{"compound": "Ta3GeC2", "space_group": "P63/mmc", "method": "r²SCAN", "net spin moment [μB per atom]": 0.0}
{"compound": "CrNb(P2O7)2", "space_group": "P1", "method": "r2SCAN+U", "remark": "the magnetic order is undecided", "net spin moment [μB per atom]": 0.1}
{"compound": "AlY2S", "space_group": "No. 63", "method": "r²SCAN", "net spin moment [μB per atom]": 0.0}
{"compound": "Ti3Au4", "space_group": "I4/mmm", "method": "r²SCAN", "remark": "the magnetic order is undecided", "net spin moment [μB per atom]": 0.1}
{"compound": "Sr3Si4", "space_group": "No. 15", "method": "r²SCAN", "net spin moment [μB per atom]": 0.0}
{"compound": "Sr5Rh14B10", "space_group": "Fmmm", "method": "r²SCAN", "net spin moment [μB per atom]": 0.0}
{"compound": "Zn2VO4", "space_group": "P4122", "method": "r2SCAN+rVV10", "remark": "the magnetic order is undecided", "net spin moment [μB per atom]": 0.1}
{"compound": "NOCl", "space_group": "No. 14", "method": "rev-vdW-DF2", "net spin moment [μB per atom]": 0.0}
{"compound": "WV3", "space_group": "No. 225", "method": "r²SCAN", "net spin moment [μB per atom]": 0.0}
{"compound": "GaCoFe3", "space_group": "No. 166", "method": "r²SCAN", "net spin moment [μB per atom]": 1.8}
{"compound": "Pd4Li3Te", "space_group": "No. 139", "method": "r2SCAN+rVV10", "net spin moment [μB per atom]": 0.0}
{"compound": "Sn6Mn6Mg", "space_group": "No. 191", "method": "r²SCAN", "net spin moment [μB per atom]": 0.0}